Computed values

Mg$_{4}$Ag$_{3}$Au (Im$\bar{3}$m, #229) / PBE+D4 / E$_{form}$: -0.26 eV atom⁻¹
TaNbW$_{2}$S$_{8}$, neutral Ta$_{W}$ in a sheet, 36 atoms per supercell / rev-vdW-DF2 / work function: 6.01 eV
Ti3CN2 (C2/m), neutral Ti vacancy (site 2 of 4), 36-atom cell, from the pure elements / PET-OMat-S (machine-learned potential) / ΔE$_{f}$: 4.48 eV
Co6Pd (C2/m), (100) surface, 3.9 Å film / GGA-PBEsol / net spin moment: 1.64 μB/atom
MnNbAs2 (P-3m1), (11-20) surface, 6.8 Å film / GGA-PBEsol / γ$_{surf}$: 1.54 J/m²
Al$_{2}$AsSb(11$\bar{2}$0) (R3m, #160), 6.2 Å thin film / LDA / average nearest-neighbor distance: 2.481 Å / film thickness t from the outermost nuclear positions: 4.852 Å / minimum atomic pair distance r$_{min}$: 2.410 Å
NiZn, (110) film, about 8 Å thick, with Hg for the outermost Zn / GGA-PBE / work function: 4.54 eV
LiMnPO$_{4}$ (I$\bar{4}$, #82), Co$_{Mn}$, substituted fraction x = 1/5 / vdW-DF-cx (remark: doubtful: it includes the strain energy of another functional's geometry) / substitutional energy: 1.71 eV